Hf3N2 (R3m), +0.75% biaxial strain in the (0001) plane / DFT (PBE) / ε⊥ (normal to the (0001) plane): -0.518 %
trigonal Ge2SbGaTe5 (No. 156), -0.8% biaxial strain parallel to (0001) / rev-vdW-DF2 / ε⊥ (normal to the (0001) plane): 0.900 %
trigonal Sn8C7Ge (No. 156), +1.6% biaxial strain parallel to (0001) / rev-vdW-DF2 / ε⊥ (normal to the (0001) plane): -0.913 %
hexagonal La2Au2SnAs (No. 187), -3% biaxial strain parallel to (0001) / DFT (PBE) / ε⊥ (normal to the (0001) plane): 4.969 %
rhombohedral InGaPSb (No. 160), -0.75% biaxial strain parallel to (0001) / DFT (PBEsol) / ε⊥ (normal to the (0001) plane): 0.389 %
hexagonal TaNbW2S4Se4 (No. 187), +1.6% biaxial strain parallel to (0001) / PBE+D3(BJ) / ε⊥ (normal to the (0001) plane): -0.370 %
rhombohedral PbSnO2 (No. 160), -3% biaxial strain parallel to (0001) / DFT (PBE) / ε⊥ (normal to the (0001) plane): 3.122 %
trigonal Mo2ReS6 (No. 156), +3% biaxial strain parallel to (0001) / PBE+D3(BJ) / ε⊥ (normal to the (0001) plane): -2.116 %
rhombohedral Sc3In2N5 (No. 166), +1.6% biaxial strain parallel to (0001) / DFT (PBEsol) / ε⊥ (normal to the (0001) plane): -0.827 %
hexagonal Ti3Co3Ge2Si (No. 174), +1% biaxial strain parallel to (0001) / DFT (PBEsol) / ε⊥ (normal to the (0001) plane): -1.004 %
rhombohedral Li2TaNbO6 (No. 146), +2.4% biaxial strain parallel to (0001) / DFT (PBE) / ε⊥ (normal to the (0001) plane): -1.254 %
rhombohedral Ti2AlGaO6 (No. 146), -1.5% biaxial strain parallel to (0001) / DFT (PBEsol) / ε⊥ (normal to the (0001) plane): 1.521 %
PbSbAsO6 (P312), -1% biaxial strain in the (0001) plane / DFT (PBE) / ε⊥ (normal to the (0001) plane): 0.958 %
rhombohedral magnesium diiodide (No. 166), -0.8% biaxial strain parallel to (0001) / PBE+D3(BJ) / ε⊥ (normal to the (0001) plane): 0.438 %
rhombohedral strontium nitride chloride (No. 166), +1% biaxial strain parallel to (0001) / DFT (PBEsol) / ε⊥ (normal to the (0001) plane): -0.641 %
rhombohedral Ge3Si (No. 160), -2.25% biaxial strain parallel to (0001) / DFT (PBEsol) / ε⊥ (normal to the (0001) plane): 0.913 %
3R-molybdenum(IV) selenide, +1% biaxial strain parallel to (0001) / PBE+D3(BJ) / ε⊥ (normal to the (0001) plane): -0.615 %
rhombohedral Al2PAs (No. 160), -1.2% biaxial strain parallel to (0001) / DFT (PBE) / ε⊥ (normal to the (0001) plane): 0.613 %
h-boron nitride (No. 194), +0.5% biaxial strain parallel to (0001) / rev-vdW-DF2 / ε⊥ (normal to the (0001) plane): 0.087 %
rhombohedral CoNiO2 (No. 166), -2.4% biaxial strain parallel to (0001) / DFT (PBE) / ε⊥ (normal to the (0001) plane): 2.678 %
TaNbCN (P3m1), +0.5% biaxial strain in the (0001) plane / DFT (PBE) / ε⊥ (normal to the (0001) plane): -0.258 %
4H-zinc monosulfide, +0.5% biaxial strain parallel to (0001) / DFT-LDA / ε⊥ (normal to the (0001) plane): -0.326 %
ZrTe2 (P-3m1), +1% biaxial strain in the (0001) plane / PBE+D3(BJ) / ε⊥ (normal to the (0001) plane): -0.426 %
rhombohedral NiTiCl6 (No. 146), +1.5% biaxial strain parallel to (0001) / rev-vdW-DF2 / ε⊥ (normal to the (0001) plane): -0.570 %
hexagonal chromium diselenide (No. 194), +1% biaxial strain parallel to (0001) / rev-vdW-DF2 / ε⊥ (normal to the (0001) plane): -0.540 %
hexagonal Zn3TlPAs2 (No. 187), +1% biaxial strain parallel to (0001) / r2SCAN meta-GGA / ε⊥ (normal to the (0001) plane): -1.020 %
rhombohedral Co3NiSi4 (No. 146), -0.75% biaxial strain parallel to (0001) / DFT (PBEsol) / ε⊥ (normal to the (0001) plane): 0.589 %
trigonal WMoS3Te (No. 156), +1% biaxial strain parallel to (0001) / PBE+D3(BJ) / ε⊥ (normal to the (0001) plane): -0.337 %
rhombohedral Mo6Co7 (No. 166), +1.6% biaxial strain parallel to (0001) / DFT (PBEsol) / ε⊥ (normal to the (0001) plane): -0.959 %
Au3Ag4In5 (P3m1), -0.5% biaxial strain in the (0001) plane / PBE+D3(BJ) / ε⊥ (normal to the (0001) plane): 0.418 %
trigonal TiSn3S4Se4 (No. 156), -1.5% biaxial strain parallel to (0001) / PBE+D3(BJ) / ε⊥ (normal to the (0001) plane): 1.102 %
rhombohedral AlNi (No. 166), +3% biaxial strain parallel to (0001) / DFT (PBEsol) / ε⊥ (normal to the (0001) plane): -1.586 %